bare Rh(111), C atom (in C4H9S; bonded to 2 H and 2 C; one of 2 alike) of reacted BuSH (split into C4H9S (on Rh) and H (on Rh)), coverage 1.01 per nm²; RPBE ΔSCF on r2SCAN+rVV10 geometries (remark: its lab check passed, but had no case like this; other products may be lower); core-level C 1s binding energy (from the Fermi level, calibrated to one measured line) 284.42 eV
reaction Ru(chd)(CO)2* → Ru(chd)(CO)* + CO* on Ru(0001), chd: 1,3-cyclohexadiene; rev-vdW-DF2; Ru-C distance in the transition state (breaking bond) 2.22 Å; magnitude of the transition state's imaginary frequency (rigid slab) 38 cm-1; net Bader charge on the adsorbate in the transition state -0.42 e; zero-point correction to the forward barrier -0.03 eV